DFT results

Compound & Space group & System & Functional & Result \\
\hline
In & - & thin film exposing the (001) face, about 7 Å thick, with Ni for the outermost In & DFT-PBE & total magnetic moment per atom 0.18 μ_B/atom \\
(001) Ruddlesden-Popper SnBa2O4 surface & I4/mmm & 13.3 Å film & HSE06@PBE & IP 5.01 eV \\